Computed values

Ag2 Cl4 Mn1 (Cmmm)
functional: HSE06+D3
cell volume per atom: 23.0 Å^3/atom

Ca1 Ge3 Pd1 (I4mm), wavelength: 633, thickness: 10
functional: PBEsol, from the optical spectrum
plasma frequency ω_p of the free electrons: 5.20 eV

B2 CaHg
functional: DFT (PBEsol)
cell volume per atom: 25.7 Å^3/atom

Hg2 Na2 Sm3 Tl2 (I4/mmm)
functional: PBEsol, quasi-harmonic to first order
average linear thermal expansion coefficient at room temperature (PBEsol): 22.5 ×10⁻⁶ K⁻¹
Grüneisen γ (PBEsol, 300 K): 0.95
PBEsol thermal pressure coefficient at room temperature: 1.46 MPa/K